When PuGe3 (Pm-3m) is measured, the density is 10.07 g/cm³ (AuCu3 type, X-ray). PuGe3 (space group Pm-3m, cubic) was studied in r²SCAN, where its calculated density equals 9.94 g/cm^3, its energy above the convex hull of competing phases equals 17 meV per atom, its cohesive energy per atom equals 4.11 eV per atom and its electronic DOS g(EF) equals 0.79 per eV per atom.

ScLiSb (space group P4/nmm, tetragonal) was studied in r²SCAN+rVV10, where its V/N equals 20.7 Å^3/atom.

HgTi2N (0001) (space group P63/mmc, hexagonal) was studied in r²SCAN, where its surface energy per unit area equals 1.82 J/m2.

Within RPBE, MgLaGeSi (space group I41/amd, tetragonal) (compare: mixture) is found to have a RPBE equilibrium volume of 22.80 Å^3/atom and a formation energy computed using the RPBE functional of -0.602 eV per atom.

Ti2NbZn (space group I4/mmm) was studied in r²SCAN, where its incompressibility equals 125 GPa.

Within r²SCAN, Zr3Pr2O8Cl2 (110) (space group Pbcn, orthorhombic) is found to have a surface energy per unit area of 0.52 J/m2.

Within r²SCAN, Zr8C3N4 (space group I4/mmm, tetragonal) is found to have an incompressibility of 225 GPa.

Within a hydrogen-like model (on r²SCAN+rVV10's band mass), C on As's site in CdIn2SiAs4 (space group I-42m) (remark: a hydrogen-like estimate) is found to have a C defect level depth (deepest level) of 0.02 eV and a C acceptor binding energy measured from the VBM of 0.02 eV.

In3AsSe3 (space group R3m, rhombohedral) was studied in r²SCAN+rVV10, where its incompressibility equals 39 GPa.

Within r²SCAN, Ir11Hf20 (space group Amm2, orthorhombic) (NSP calculation) is found to have a ΔHf of -0.76 eV per atom.

Within r²SCAN, Ti16O (space group P-3m1) (no spin) is found to have a V/N of 16.5 Å^3/atom.

VInCl3 (0001) (space group R-3, rhombohedral) was studied in r²SCAN+rVV10, where its surface energy per unit area equals 0.12 J/m2.

Cu2BaO2 (space group I41/amd, tetragonal) was studied in r²SCAN+rVV10, where its calculated density equals 6.08 g/cm^3, its energy above the convex hull of competing phases equals 6 meV per atom and its cohesive energy per atom equals 4.74 eV per atom.

Within r²SCAN, the (001) surface of Cu2ZnGeTeS3 (space group Cm) (remark: may be polar) is found to have a surface energy per unit area of 0.86 J/m2.

Within r²SCAN, PuNiIn5 (space group P4/mmm) is found to have a ΔHf of -0.36 eV per atom.

Within the study of doping limits (r²SCAN+rVV10, against HSE06's band edges), MgCdSn2P4 (space group I-4) is found to have an n-type Fermi-level pinning position below the conduction band edge of 0.028 eV and a lowest Fermi level attainable by p-type doping, referenced to the VBM of 0.51 eV.

Pt4Sr2P3 (space group I-4m2, tetragonal) was studied in r²SCAN, where its incompressibility equals 128 GPa.

Ga2Ge2O7 (100) (space group P21/c, monoclinic) was studied in r²SCAN, where its ionization potential equals 8.68 eV.

Zr15CeCa16O48 (space group P-1, triclinic) was studied in r²SCAN0, where its theoretical band gap equals 5.88 eV.

Hf3Sc2N4 (space group P-3m1, trigonal) was studied in r²SCAN, where its work function of the most stable termination of the lowest-energy facet under the most N-rich conditions equals 2.90 eV.

Pd3LaO4 (space group Pm-3n, cubic) was studied in r²SCAN, where its shear elastic modulus equals 44 GPa and its E equals 121 GPa.

TaSc3N4 (space group Cmmm, orthorhombic) was studied in r²SCAN+rVV10, where its V/N equals 10.9 Å^3/atom.

Within GW (G0W0 from r²SCAN), Mg3BN3 (space group P4/mmm) is found to have a theoretical band gap of 1.90 eV.

In the lab, SrCu2GeS4 (trigonal) shows a band gap of 2.8 eV. Within HSE06, SrCu2GeS4 (space group P3221) is found to have a theoretical band gap of 2.49 eV.

Ga3Cu12Mn (space group P4/mmm, tetragonal) was studied in r²SCAN, where its ΔHf equals -0.07 eV per atom.

stannite-type SnZnAg2S4 was studied in HSE06+D3, where its V/N equals 22.2 Å^3/atom.

Within r²SCAN, NbZrB2 (001) (space group Amm2, orthorhombic) is found to have an Ead (intact H2, r2SCAN) of -0.53 eV.

A neutral hafnium vacancy in ordered SrHf0.75Ti0.25O3 (space group P-1, triclinic) (Hf-rich limit) was studied in r²SCAN, where its E_f equals 15.32 eV.

Within r²SCAN, Hf5Te (101) (space group C2/m, monoclinic) is found to have a surface energy per unit area of 1.39 J/m2.

Ga3Ni4Tm2 (space group Cmce, orthorhombic) was studied in r²SCAN (remark: 4f moments left out), where its net magnetic moment μ equals 0.00 μB per atom.

LiTa3O8 (space group P21/c) was studied in HSE06, where its E_form of the lowest-energy stoichiometric antisite pair equals 1.86 eV.

The (111) surface of BaNi3As2 (space group C2/m) (no spin) was studied in r²SCAN, where its work function φ equals 3.43 eV.